Computed values

With HSE06 on r2SCAN geometries, we obtain for an O atom (bonded to 4 Zn at 1.87 to 2.02 Å) in low-density a-InGaZnO4 model with ρ = 5.53 g·cm⁻³ (pristine structure from quench run 5) (remark: such values missed their lab check; a learned potential made the glass) a NQCC C_Q for ¹⁷O of 2.18 MHz.
With LAK on r2SCAN geometries, we obtain for an O atom (bonded to 4 In; 3.58 Å from the defect) at an O vacancy (charge 0; the missing O was bonded to 1 In, 1 Ga and 1 Zn; nearest metals Ga at 1.5 Å, Zn at 1.6 Å, In at 2.1 Å, In at 3.2 Å and In at 3.4 Å) in amorphous In-Ga-Zn oxide (In:Ga:Zn = 4:2:3) (remark: such values missed their lab check; a learned potential made the glass) a NQCC C_Q for ¹⁷O of 1.71 MHz.
Calculations on an O atom (bonded to 2 In and 2 Zn; 2.62 Å from the defect) at an O vacancy holding one H (charge -1; as H on metal; the missing O was bonded to 2 Ga and 1 Zn; nearest metals Ga at 1.6 Å, Zn at 2.0 Å, In at 3.0 Å, Zn at 3.2 Å and Zn at 3.4 Å) in a-InGaZnO (In:Ga:Zn = 1:1:2) with HSE06 on r2SCAN geometries (remark: such values missed their lab check; a learned potential made the glass; it may ionize in a larger cell; metals trap two of the electrons, and in HSE06 such forms are almost never as stable as charge +1; includes a lasting rearrangement of the glass) yield a NQCC C_Q for ¹⁷O of -2.65 MHz.
With HSE06 on r2SCAN geometries, we obtain for an O atom (bonded to 1 In and 2 Ga at 1.83 to 2.16 Å) in a-InGaZnO (In:Ga:Zn = 3:1:2) (pristine structure from quench run 7) (remark: such values missed their lab check; a learned potential made the glass) a NQCC C_Q for ¹⁷O of 5.63 MHz.